DFT results

## Si (Fd-3m), slip by 1/2[110] on the (001) plane, slip between atomic layers separated by 1.36 Å
HSE06 on r2SCAN geometries results
remark: not checked against measurements
unstable SFE with out-of-plane relaxation only: 3138 mJ/m²

## aqueous-phase [Cd(C5H7O2)(H2O)4]+, octahedral, singlet, ligand bound by 2 carbonyl O; ligand, in any protonation state: acetylacetonate
ωB97M-V/SMD//B3LYP-D4 with 12 explicit outer waters results
Σq_IAO(outer H2O): 0.25 e

## alpha-Al2O3 (R-3c), Be_Al, q = +3, Be relaxed off-site, no electron–phonon scattering, defect density 1e20 cm⁻³, isotropic average
r2SCAN + T-matrix and Boltzmann transport results
remark: this method missed its lab check on dopants that give free carriers; the defect's scattering is probably a little low
κL at 200 K: 47.7 W m-1 K-1
κL at 400 K: 21.7 W m-1 K-1
κL at 600 K: 14.8 W m-1 K-1

## amorphous SiO2 with 4.1 OH per nm², reaction O-H* + Mo(NMe2)4 → O-Mo(NMe2)3* + HNMe2 (Mo(NMe2)4 = tetrakis(dimethylamido)molybdenum) at a full inhibitor layer of acetic acid (bound by AcOH + OH* → C2H3O2* + H2O; 3.4 per nm²), 1.45 nm² cell
HSE06-D3(BJ)//r2SCAN+rVV10 results
remark: not checked against measurements; from a constrained structure, not a true saddle; one patch of a glass that a learned potential made; the slab has a lower form
TS energy relative to separated reactants: 0.64 eV
activation barrier from the adsorbed state: 1.14 eV

## monoclinic (P21/c) HfO2 with Gd on 12.5% of the cation sites, Si on 6.25% of the cation sites and compensating vacancies on 3.12% of the O sites, stress-free, one quasi-random Hf26Gd4Si2O62 cell
r2SCAN results
remark: not checked against measurements
direction-averaged optical permittivity: 4.30

## wurtzite Al0.75Sc0.25N with C on 4.17% of the anion sites and O on 4.17% of the anion sites, stress-free, one quasi-random Al36Sc12C2N44O2 cell
r2SCAN+rVV10 results
remark: this method missed its lab check
basal-plane high-frequency permittivity ε∞,11, 3 ∥ c: 4.83
high-frequency dielectric constant parallel to the c axis: 5.22

## ligand redistribution TaI5(g) + Si2H6(g) → TaHI4(g) + SiH3SiH2I(g)
transition-state theory with Eckart tunneling on PW6B95-D3(BJ)//ωB97X-D3(BJ) results
remark: not checked against measurements
log₁₀[k∞(100 °C)/(cm³ molec⁻¹ s⁻¹)]: -21.8
log₁₀[k∞(200 °C)/(cm³ molec⁻¹ s⁻¹)]: -20.3
log₁₀[k∞(300 °C)/(cm³ molec⁻¹ s⁻¹)]: -19.3
log₁₀[k∞(400 °C)/(cm³ molec⁻¹ s⁻¹)]: -18.6

## 4H-SiC(0001), with one H on each top Si atom, after adsorbing 12.2 H per nm², lateral cell area of 0.98 nm²
RPBE//r2SCAN+rVV10 results
remark: a rebuilt layer, which a real surface needn't reach; on the hexagonally stacked one of this polytype's two terraces; r2SCAN+rVV10 missed its lab check on level shifts
modification-induced vacuum level shift, measured against the potential deep inside the slab: -0.31 eV

## low-density a-InGaZnO4 (ρ = 5.24 g/cm³), O atom (bonded to 1 In, 1 Ga and 1 Zn; 2.56 Å from the defect) at an O vacancy holding one H (charge -1; as H on metal; the missing O was bonded to 1 In, 1 Ga and 1 Zn; nearest metals In at 1.5 Å, Ga at 1.7 Å, Zn at 1.9 Å, Zn at 3.4 Å and Zn at 3.4 Å)
LAK on r2SCAN geometries results
remark: such values missed their lab check; a learned potential made the glass; metals trap two of the electrons, and in HSE06 such forms are almost never as stable as charge +1
¹⁷O quadrupole coupling constant (C_Q): 4.43 MHz

## Mg-V co-doped wurtzite AlN with 8.33% Mg and 4.17% V on the cation sites, fully relaxed, single Al42Mg4V2N48 SQS
PBEsol results
remark: the same calculation in r2SCAN+rVV10 missed its lab check
basal-plane high-frequency permittivity ε∞,11, 3 ∥ c: 4.92
high-frequency dielectric constant parallel to the c axis: 5.21

## CH3CH + O → CH2CH + OH reaction with all species adsorbed on Ru(0001)
r2SCAN+rVV10//rev-vdW-DF2 results
remark: the same calculation in rev-vdW-DF2 missed its lab check
Ea relative to separately adsorbed reactants: 1.46 eV

## Mo(110) with half a monolayer of O adsorbed at three-fold hollows in a (2×1) pattern, surface Mo atom (bonded to H, O and 10 Mo; 1.1 Å below the adsorbate-free surface's top heavy atom) beside reacted HF (split into F (on Mo) and H (on Mo)), surface coverage 0.89 nm⁻²
r2SCAN on r2SCAN+rVV10 geometries results
remark: other products may be lower
atoms-in-molecules (AIM) charge on Mo in the ground state: 0.51 e
q_Bader(Mo) with the core hole (hole charge included): 0.06 e

## gas-phase dissociative electron attachment e⁻ + GeH2(iBu) → GeH2 + iBu⁻
CCSD(T)//ωB97X-D3(BJ) results
remark: not checked against measurements
0 K thermochemical limit for the reaction: 1.98 eV

## single gas-phase pair of neutral Ga and Cd atoms, lowest-lying state found, taken as positive with the positive pole at Cd
scalar-relativistic r2SCAN results
net electric dipole at a pair distance of 0.3 Å: -1.46 D
net electric dipole at a pair distance of 0.35 Å: 0.06 D
net electric dipole at a pair distance of 0.4 Å: -0.84 D
net electric dipole at a pair distance of 0.45 Å: -0.15 D
net electric dipole at a pair distance of 0.5 Å: -1.36 D
net electric dipole at a pair distance of 0.6 Å: -1.84 D

## the gas-phase dissociation Ge(CF3)⁺ (rearranged) → Ge⁺ + CF3
ωB97M-V//ωB97X-D3(BJ) results
remark: not checked against measurements
energy of dissociation at 0 K: 3.11 eV

## the gas-phase protolysis Ir(C2H4)2Cp + N2H4 → Ir(NH2NH)(C2H4)2 + CpH
transition-state theory with Eckart tunneling on r2SCAN-D4//ωB97X-D3(BJ) results
remark: the same calculation in ωB97M-V missed its lab check on rates
log₁₀[k∞(100 °C)/(cm³ molec⁻¹ s⁻¹)]: -30.1
log₁₀[k∞(200 °C)/(cm³ molec⁻¹ s⁻¹)]: -26.9
log₁₀[k∞(300 °C)/(cm³ molec⁻¹ s⁻¹)]: -24.8
log₁₀[k∞(400 °C)/(cm³ molec⁻¹ s⁻¹)]: -23.3

## an isolated pair of neutral B and Co atoms, lowest electronic state found, relative to the separate atoms
scalar-relativistic LDA results
remark: not checked against measurements
interatomic potential at 0.1 Å: 9636.9 eV
interatomic potential at 0.125 Å: 6720.7 eV
interatomic potential at 0.15 Å: 4901.7 eV
interatomic potential at 0.2 Å: 2809.5 eV
interatomic potential at 0.25 Å: 1723.5 eV
interatomic potential at 0.3 Å: 1119.9 eV

## near-interface Ge dangling bond with two O and one Ge back-bonds at GeO2 on Ge(001) (model 2), 1.1 Å into the amorphous GeO2 from interface 1, total charge 0, reaction: Ge• + H2 → Ge-H + H
HISS results
remark: one path at one site in one model; the products have a lower arrangement; not checked against measurements
relative energy of the final state (zero: separated neutral dangling bond and H2 gas molecule): 1.23 eV

## interstitial hydrogen close to the interface of m-HfO2(001) with amorphous SiO2, 1.5 Å deep in the amorphous SiO2 measured from interface #1, number of bonds: 1 to O for charge +1 e, 1 to Si for charge -1 e
HSE06 results
remark: one site in one model; a metastable level; the H stays a proton, with its electrons on the stack's own atoms; this method missed its lab check
trap energy ET − EV for the 0/-1 transition, with respect to the a-SiO2 valence band: 3.47 eV
trap depth below the conduction band of amorphous SiO2, 0/-1 transition: 4.00 eV

## gas-phase reaction InCl2(OEt) → InHCl2 + MeCHO
CCSD(T)//PBE0-D3(BJ) results
remark: not checked against measurements
one-step enthalpy of the transition state relative to the reactants at 298 K: 122.2 kJ mol⁻¹

## amorphous In-Ga-Zn oxide (In:Ga:Zn = 1:3:6), O atom (neighbours Ga at 1.83 Å (which has 4 O), Zn at 1.89 Å (4 O), Zn at 1.95 Å (4 O)), defect-free, quenched sample 2, 1 eV broadening, energy scale calibrated to ZnO's measured peak
LAK with a full core hole on r2SCAN geometries results
remark: not checked against measurements; a learned potential made the glass
X-ray absorption cross-section σ at O K-edge peak 1 of 3: 0.89 Mb
cross section at the 2nd of 3 maxima in the O K-edge NEXAFS: 0.98 Mb
O K-edge XANES intensity at the top of peak 3 of 3 (as a cross section): 0.45 Mb

## Sn-doped monoclinic HfO2 (P21/c) with 6.25% of cation sites substituted, fully relaxed, single Hf30Sn2O64 SQS
r2SCAN+rVV10 results
remark: not checked against measurements
direction-averaged optical permittivity: 4.57

## F on O's site in amorphous In-Zn oxide (In:Zn = 2:1), at an O site originally bonded to In at 2.07 Å, In at 2.15 Å, In at 2.23 Å, In at 2.52 Å, Fermi level at the conduction band minimum, against ½F2 and ½O2
HISS results
remark: a learned potential made the glass; not checked against measurements; one site in one model
formation energy in charge state +1: -1.21 eV

## formation of cyclo[CH(SiI)CHCHCHCH]* and I* from cyclo[CH(SiI2)CHCHCHCH]* on the Si termination of PtSi(011) (lattice constants b < a < c)
harmonic transition-state theory on r2SCAN+rVV10//rev-vdW-DF2 results
remark: the same calculation in rev-vdW-DF2 missed its lab check on barriers
log10 k_fwd (s⁻¹) at 200 °C: 7.9
log10 k_fwd (s⁻¹) at 300 °C: 8.7
log10 k_fwd (s⁻¹) at 400 °C: 9.3
log10 of the backward rate constant in site⁻¹ s⁻¹ at 300 °C and unit coverages: 4.9

## InP (F-43m), (111) coherent twin boundary, ortho-twin
r2SCAN results
normal displacement across the fault (positive for expansion): 0.008 angstrom
potential energy offset for electrons across the fault, cation-face side minus anion-face side: 0.015 eV

## gas-phase reaction ScH3 → ScH2 + H
PBE0-D3(BJ) results
remark: not checked against measurements
ΔH_diss(298 K) of the bond: 279.0 kJ mol⁻¹
reaction entropy at 298 K and 1 bar: 110 J/(mol K)

## gaseous Sc(SiH3)Cl2⁺, doublet, rearranged, cation of: dichloro(silyl)scandium
ωB97X-D3(BJ) results
internuclear separation R(Sc–Si): 2.901 angstrom
d_min(Sc–Cl): 2.253 angstrom

## wurtzite GaN, P_N–F_i center, charge 0, spin 1/2, about Cs symmetry, nucleus: F with 1 P at 2.07 Å, 3 Ga at 2.08 to 2.11 Å and 2 N at 2.36 Å, part of the defect, 2.07 Å from the atom with the most spin
PBEsol on HSE06 geometries results
remark: this charge is never the stable one; in a test radical the isotropic part was over 25% off the all-electron value
a_iso(¹⁹F): 417 MHz
¹⁹F dipolar hyperfine coupling T (A∥ = A_iso + 2T): 239 MHz

## S-adsorbed Al(110) (θ = 17.8 S/nm², initially adsorbate-free surface), reaction H2S(g) → S(surface) + H2(g), lateral cell area of 0.90 nm²
RPBE//r2SCAN+rVV10 results
remark: r2SCAN+rVV10 missed its lab check; a rebuilt layer, which a real surface needn't reach
mean ΔE_rxn from zero up to this coverage: -1.30 eV

## β-Si3N4(0001) with surface group densities of 6.0 nm⁻² (OH) and 6.0 nm⁻² (NH), pyridine adsorbed, lateral cell area: 1.50 nm²
ωB97M-V//r2SCAN+rVV10 results
remark: not checked against measurements; the slab has a lower form
molecular adsorption energy (negative if bound): -0.76 eV

## single Ru adatom on Ta(110) with Mo in a quarter of its top layer
r2SCAN+rVV10 results
remark: not checked against measurements; the added element's arrangement is assumed
surface migration energy by the hopping mechanism, easiest direction: 0.825 eV

## single Rh atom on freestanding single-vacancy (SV) graphene, one C atom removed
HSE06+rVV10 on r2SCAN+rVV10 geometries results
remark: the same calculation in r2SCAN+rVV10 missed its lab check
Eb at the lowest-energy site, relative to the free atom (positive = bound): 7.94 eV
ΔETS for atom permeation, referenced to the gas-phase atom: -3.94 eV
energy relative to an adatom on the pristine sheet at its deepest site: -6.67 eV
energy relative to an adatom on the pristine sheet at the transition state for passing through: -2.67 eV